First-principles data

Pd2 Se2 Y7 [Imm2, no. 44] by DFT (r2SCAN) => elastic constant (C11) 114 GPa, elastic constant (C12) 50.6 GPa, elastic constant (C13) 50.3 GPa, elastic constant (C22) 113 GPa, elastic constant (C23) 38.4 GPa, elastic constant (C33) 75.5 GPa
CsEuZnSe3 [Cmcm] by r²SCAN+rVV10 => elastic constant (C11) 54.8 GPa, elastic constant (C12) 17.1 GPa, elastic constant (C13) 9.4 GPa, elastic constant (C22) 32.5 GPa, elastic constant (C23) 11.6 GPa, elastic constant (C33) 68.3 GPa
Br3 Ir1 [C2/m, no. 12] by r²SCAN+rVV10 => elastic constant (C46) -0.5 GPa
Ca2 N1 P1 Sr1 [P4/mmm, no. 123] by DFT (r2SCAN) => elastic constant (C11) 149 GPa, elastic constant (C12) 28.2 GPa, elastic constant (C13) 17.4 GPa, elastic constant (C33) 143 GPa, elastic constant (C44) 41.2 GPa, elastic constant (C66) 55.1 GPa
SrCa2O3 [P-3m1] by DFT (r2SCAN) => elastic constant (C11) 199 GPa, elastic constant (C12) 60.2 GPa, elastic constant (C13) 61.6 GPa, elastic constant (C33) 204 GPa, elastic constant (C44) 75.5 GPa, elastic constant (C14) 3.2 GPa
Sr2CoRhO5 [Cmc21] by r²SCAN+U => elastic constant (C44) 53.7 GPa, elastic constant (C55) 62.5 GPa, elastic constant (C66) 54.4 GPa
Mn1 P1 Ti1 [Pnma, no. 62] by DFT (r2SCAN) => elastic constant (C11) 320 GPa, elastic constant (C12) 126 GPa, elastic constant (C13) 66.9 GPa, elastic constant (C22) 284 GPa, elastic constant (C23) 89.6 GPa, elastic constant (C33) 318 GPa
S1 Se5 Y6 [C2/m, no. 12] by DFT (r2SCAN) => elastic constant (C44) 63.0 GPa, elastic constant (C55) 63.1 GPa, elastic constant (C66) 42.1 GPa, elastic constant (C15) -24.7 GPa, elastic constant (C25) 24.1 GPa, elastic constant (C35) 0.6 GPa
Cu2 Mn1 S4 Ti1 [I-42m, no. 121] by DFT (r2SCAN) => elastic constant (C11) 97.6 GPa, elastic constant (C12) 70.9 GPa, elastic constant (C13) 67.9 GPa, elastic constant (C33) 97.7 GPa, elastic constant (C44) 24.7 GPa, elastic constant (C66) 30.9 GPa
O4 Pt1 S1 [Ibam, no. 72] by r²SCAN+rVV10 => elastic constant (C11) 187 GPa, elastic constant (C12) 16.2 GPa, elastic constant (C13) 141 GPa, elastic constant (C22) 40.4 GPa, elastic constant (C23) 17.3 GPa, elastic constant (C33) 252 GPa
Cr2P2O7 [C2/m] by r²SCAN+U => elastic constant (C11) 112 GPa, elastic constant (C12) 54.3 GPa, elastic constant (C13) 74.0 GPa, elastic constant (C22) 248 GPa, elastic constant (C23) 126 GPa, elastic constant (C33) 181 GPa
Mg8 Pt1 Zn2 [C2/m, no. 12] by DFT (r2SCAN) => elastic constant (C46) 0.0 GPa
Ag3 Ga1 Sr4 [Pmm2, no. 25] by DFT (r2SCAN) => elastic constant (C44) 18.7 GPa, elastic constant (C55) 15.7 GPa, elastic constant (C66) 19.5 GPa
Cu1 Li1 O1 [I4/mmm, no. 139] by DFT (r2SCAN) => elastic constant (C11) 142 GPa, elastic constant (C12) 86.5 GPa, elastic constant (C13) 44.1 GPa, elastic constant (C33) 109 GPa, elastic constant (C44) 25.3 GPa, elastic constant (C66) 70.4 GPa
Ir1 Mg1 O4 [Pnc2, no. 30] by DFT (r2SCAN) => elastic constant (C11) 287 GPa, elastic constant (C12) 99.4 GPa, elastic constant (C13) 87.7 GPa, elastic constant (C22) 205 GPa, elastic constant (C23) 150 GPa, elastic constant (C33) 321 GPa
Ag1 In1 [P21/m, no. 11] by DFT (r2SCAN) => elastic constant (C46) 7.1 GPa